DFT results

When gaseous ZnMe(OAc)⁺ (doublet, cation of: (acetato)(methyl)zinc) is calculated with ωB97X-D3(BJ), the Hirshfeld charge on Zn is 0.79 e, the total Hirshfeld charge of the methyl group is 0.33 e, the Hirshfeld charge on the acetato ligand is -0.12 e, the Hirshfeld atomic spin population of zinc is 0.20, the Hirshfeld-partitioned spin population of the methyl fragment is 0.72 and the Hirshfeld spin population on the acetato ligand is 0.08.
When gaseous ZnMe(OMe) (name: methoxo(methyl)zinc) is calculated with ωB97X-D3(BJ), the Hirshfeld charge on Zn is 0.56 e, the total Hirshfeld charge of the methyl group is -0.20 e and the net Hirshfeld charge on the methoxide ligand is -0.36 e.
We ran ωB97X-D3(BJ) on gaseous ZnCl(iPr-amd)⁻ (doublet, anion of: chloro(N,N'-diisopropylacetamidinato)zinc) and found that its Hirshfeld charge on Zn is 0.07 e, its Hirshfeld charge on Cl is -0.51 e, its Hirshfeld charge on the N,N'-diisopropylacetamidinato ligand is -0.56 e, its Hirshfeld atomic spin population of zinc is 0.78, its Hirshfeld atomic spin population of chlorine is 0.07 and its Hirshfeld spin population on the N,N'-diisopropylacetamidinato ligand is 0.15.
When gaseous Zn(MeCp)2⁻ (doublet, rearranged, anion of: bis(methylcyclopentadienyl)zinc) is calculated with ωB97X-D3(BJ), the Hirshfeld charge on Zn is 0.27 e and the Hirshfeld atomic spin population of zinc is 0.66.